* RbSrCl3 in Pnma, No. 62, (1 0 1) face: r2SCAN surface energy 0.2 J m-2
* BaPd in P63/mmc, (10-10) surface: PBEsol surface energy 0.6 J m-2
* SnONH in R3m, No. 160, (01-18) face: r²SCAN+rVV10 (remark: may be polar) surface energy 1.1 J m-2
* ZrCu4Al in F-43m, No. 216, (3 3 1) face: r2SCAN surface energy 1.7 J m-2
* Ag2CdSnTe3S in Cm, No. 8, (1 1 -1) face: r²SCAN+rVV10 surface energy 0.4 J m-2
* Ga2SiO5 in Pnnm, No. 58, (0 1 0) face: r2SCAN surface energy 0.4 J m-2
* MgBeTe2 in Pna21, No. 33, (1 0 0) face: r2SCAN surface energy 0.3 J m-2
* Ti2Os in P-3m1, No. 164, (10-10) face: r2SCAN surface energy 2.7 J m-2
* NaSbTe2 in P-3m1, No. 164, (10-11) face: r²SCAN+rVV10 surface energy 0.3 J m-2
* SnS2 (tin(IV) sulfide) in Pnma, No. 62, (2 1 0) face: r²SCAN+rVV10 (remark: perhaps lowered by a distortion) surface energy 0.4 J m-2
* BaSr3Te2Se2 in P4/nmm, No. 129, (1 1 0) face: r²SCAN+rVV10 surface energy 0.4 J m-2
* ScTiPd2Sn2 in P-4m2, No. 115, (1 1 3) face: LDA surface energy 1.6 J m-2
* CsRb(SH)(SeH) in Pm, (011) surface: r²SCAN+rVV10 surface energy 0.1 J m-2
* Zr2Ti19Al39 in Pmm2, (100) surface: r2SCAN surface energy 1.9 J m-2
* GeAs (germanium arsenide) in C2/c, No. 15, (0 0 1) face: r2SCAN surface energy 0.0 J m-2
* Lu2Co3Ga in P63/mmc, No. 194, (20-23) face: r2SCAN surface energy 1.8 J m-2